Compound & Space group & Method & Remark & Maximum zone-center phonon frequency (no LO-TO splitting) [cm-1] \\
\hline
Ca2N2S & C2/c & SevenNet-0 (machine-learned potential) & doubtful; without LO-TO splitting & 1451 \\